Q: What does DFT-PBEsol give for the Fe-Ag compound FeAg3 in Pm-3m (remark: not the ground state)?
A: The bulk modulus is 123 GPa.

Q: What does DFT-PBEsol give for the K-Ba compound KBa in Pm-3m?
A: The bulk modulus is 7 GPa.